Calculated properties

When CoCuSn<sub>2</sub> intermetallic in #164 is calculated with DFT (PBEsol), the Debye temperature from elastic wave velocities is 302.8 K.